Calculated properties

* dilithium tetrachlorozincate in I-42m, #121: G0W0 with the Bethe-Salpeter equation (from r2SCAN) calculated optical bandgap at the G0W0/BSE level 6.97 eV, lowest direct exciton energy (G0W0+BSE) 6.97 eV, calculated exciton binding energy included in the optical gap 1.24 eV